Simulation summary

[DFT (r2SCAN)] F interstitial in amorphous In-Ga-Zn-O (In:Ga:Zn = 4:1:1), at a site where it rests at charge -1 as a fluoride ion, with F bonded to In at 2.20 Å, In at 2.26 Å, Fermi level at the conduction band minimum, against ½F2 (remark: a learned potential made the glass; not checked against measurements; one site in one model; includes a lasting rearrangement of the glass): E^f (q = -1) = -2.98 eV
[HISS] V_O near the a-Al2O3/a-SiO2 interface, 4.4 Å into the amorphous Al2O3 from interface 1, at a site bonded to 3 Al, Fermi level at the VBM of amorphous Al2O3, against O2 molecules (remark: one site in one model; includes a wider rearrangement of the stack; not checked against measurements): defect formation energy E_f for q = +1 = 2.23 eV
[DD-PBE0] N on O's site in amorphous Ga-Zn oxide (Ga:Zn = 1:5), at an O site originally bonded to Zn at 1.93 Å, Zn at 1.95 Å, Zn at 1.95 Å, Zn at 2.02 Å, Fermi level at the conduction band minimum, against ½N2 and ½O2 (remark: a learned potential made the glass; not checked against measurements, and a related check on crystals missed; a single hole may be bound too weakly; one site in one model): E^f (q = 0) = 4.79 eV
[rev-vdW-DF2] atomic O adsorbed on Rh(111) precovered with 10.2 O per nm², 1.57 nm² cell (remark: this method missed its lab check on clean surfaces): formation energy relative to H2O(g) and H2(g) = 1.14 eV
[DD-PBE0] F on O's site in amorphous In-Zn oxide (In:Zn = 2:1), at an O site originally bonded to In at 2.09 Å, In at 2.09 Å, In at 2.12 Å, Fermi level at the conduction band minimum, against ½F2 and ½O2 (remark: a learned potential made the glass; not checked against measurements; one site in one model): E^f (q = +1) = -1.46 eV
[hybrid DFT (HSE06)] N on O's site in amorphous In-Ga oxide (In:Ga = 2:1), mean over sites, Fermi level at the conduction band minimum, against ½N2 and ½O2 (remark: a learned potential made the glass; not checked against measurements, and a related check on crystals missed; a single hole may be bound too weakly): E^f (q = 0) = 4.69 eV
[DFT (r2SCAN)] N-doped amorphous Ga-Zn-O (one N_O, Ga:Zn = 2:1), at an O site originally bonded to Ga at 1.94 Å, Zn at 1.97 Å, Zn at 1.98 Å, Ga at 2.13 Å, Fermi level at the conduction band minimum, against ½N2 and ½O2 (remark: a learned potential made the glass; not checked against measurements, and a related check on crystals missed; a single hole may be bound too weakly; one site in one model): E^f (q = 0) = 4.66 eV
[DD-PBE0] F on O's site in amorphous InGaZnO4 (cooled at 270 K/ps), at an O site originally bonded to Ga at 1.90 Å, Zn at 1.98 Å, Zn at 2.05 Å, In at 2.19 Å, Fermi level at the conduction band minimum, against ½F2 and ½O2 (remark: a learned potential made the glass; not checked against measurements; one site in one model): E^f (q = +1) = -0.34 eV
[hybrid DFT (HSE06)] Ga vacancy near the interface of Al2O3 on GaN(0001), 6.1 Å into the GaN from interface 1, the Ga face, (0001), of GaN against Al2O3, at a site bonded to 4 N, Fermi level at the VBM of GaN, against α-Ga (remark: one site in one model; not converged with the cell's size; a hybrid's energy for a metal is a doubtful reference; not checked against measurements): defect formation energy E_f for q = -3 = 13.16 eV
[RPBE//rev-vdW-DF2] TiCpN adsorbed on N/Ti-terminated TiN(100) (remark: the same calculation in rev-vdW-DF2 missed its lab check): E_form using solid Ti and CH4, NH3 and H2 gases as references = 6.00 eV
[HISS] interstitial oxygen near the interface between amorphous HfO2 and the underlying amorphous InGaZn4O7, 2.8 Å into the amorphous InGaZn4O7 from interface 1, bonded to 1 In + 1 O + 1 Zn at charge +1, bonded to 1 Ga + 3 Zn at charge -2, Fermi level at the VBM of amorphous InGaZn4O7, against O2 molecules (remark: one site in one model; its depth differs with its charge; not checked against measurements): defect formation energy E_f for q = -2 = 5.83 eV
[optB88-vdW//rev-vdW-DF2] cyclo[BBB] adsorbed on Ru(0001) (remark: the same calculation in rev-vdW-DF2 missed its lab check; some starts fell apart, so it may be short-lived): formation energy relative to BH3(g) and H2(g) = -2.64 eV
[RPBE//rev-vdW-DF2] SiH2F/CoSi(100) with mixed Co/Si termination (remark: the same calculation in rev-vdW-DF2 missed its lab check): formation energy taking HF(g), SiH4(g) and H2(g) as reference states = -1.73 eV
[RPBE//rev-vdW-DF2] SiH3SiH2 adsorbed on a silicon-terminated TaSi2(10-12) slab precovered with 9.2 chlorine atoms per nm², 1.53 nm² cell (remark: the same calculation in rev-vdW-DF2 missed its lab check on clean surfaces; the surface itself rearranges; the layer rearranges into a higher form than its reference, and a lower one may exist; may include a further rebuilding of the surface; the layer is metastable): formation energy relative to SiH4(g) and H2(g) = 1.62 eV, change in adsorption energy relative to the clean surface (positive = weaker binding) = 2.08 eV
[rev-vdW-DF2] Mo((CH3)3CN)2 adsorbed on Mo(321) (remark: this method missed its lab check): E_form using solid Mo and CH4, NH3 and H2 gases as references = 2.09 eV
[optB88-vdW//rev-vdW-DF2] CH3CH2CHC adsorbed on Ni/Si-terminated NiSi(010) (axes b < a < c) (remark: the same calculation in rev-vdW-DF2 missed its lab check): formation energy relative to CH4(g) and H2(g) = 2.73 eV
[DD-PBE0] N-doped amorphous In-Zn-O (one N_O, In:Zn = 1:5), at an O site originally bonded to Zn at 2.02 Å, Zn at 2.04 Å, Zn at 2.05 Å, In at 2.30 Å, Fermi level at the conduction band minimum, against ½N2 and ½O2 (remark: a learned potential made the glass; not checked against measurements, and a related check on crystals missed; a single hole may be bound too weakly; one site in one model): E^f (q = 0) = 4.64 eV
[optB88-vdW//rev-vdW-DF2] CHCHCCH adsorbed on Al-terminated θ-CuAl2(001) (remark: the same calculation in rev-vdW-DF2 missed its lab check): formation energy relative to CH4(g) and H2(g) = 4.63 eV
[rev-vdW-DF2] CH3NH adsorbed on Si-terminated ZrSi2(021) (axes c < a < b) (remark: this method missed its lab check): formation energy taking CH4(g), NH3(g) and H2(g) as reference states = -0.59 eV
[hybrid DFT (HSE06)] amorphous indium gallium oxide (In:Ga = 1:1 in atomic ratio) with interstitial oxygen, at a site where it rests at charge 0 as a peroxide ion, with O bonded to Ga at 1.93 Å, and O bonded to Ga at 1.87 Å, Ga at 1.91 Å, Fermi level at the conduction band minimum, against ½O2 (remark: a learned potential made the glass; not checked against measurements, and a related check on crystals missed; one site in one model): E^f (q = 0) = 1.39 eV, E^f (q = -2) = -0.59 eV
[optB88-vdW//rev-vdW-DF2] cyclo[CH(SiH)CHCHCHCH] adsorbate on the Si-terminated (10-12) surface of NbSi2 (remark: the same calculation in rev-vdW-DF2 missed its lab check): formation energy taking SiH4(g), CH4(g) and H2(g) as reference states = 4.63 eV
[r²SCAN+rVV10//rev-vdW-DF2] Hf(HN(CH3)2)(N(CH3)2)3(NH2) adsorbed on Hf/N-terminated HfN(100) (remark: the same calculation in rev-vdW-DF2 missed its lab check; the program warned about an electronic state): E_form using solid Hf and CH4, NH3 and H2 gases as references = 1.25 eV
[RPBE//rev-vdW-DF2] SiH2I/Mo3Si(110) (Si-terminated) (remark: the same calculation in rev-vdW-DF2 missed its lab check; some starts fell apart, so it may be short-lived): formation energy taking SiH4(g), HI(g) and H2(g) as reference states = -1.20 eV
[r²SCAN+rVV10//rev-vdW-DF2] SiH2CH2CHCH2/NiSi2(111) (Si-terminated) (remark: the same calculation in rev-vdW-DF2 missed its lab check): formation energy taking CH4(g), SiH4(g) and H2(g) as reference states = 1.74 eV